DFT results

TASK predicts that V_In near the Al2O3/In-terminated InP(001) interface (interface 1 (Al2O3 on the upper cation-terminated (001) face of InP), 0.2 Å into InP, bonded to 3 O + 2 P) (remark: one site in one model; a metastable level in HSE06; the defect moves or rebonds away from this site; includes a wider rearrangement of the stack; the same calculation in HSE06 missed its lab check) has a Fermi level position above the InP VBM where the stable charge state changes between +3 and +2 of 1.47 eV.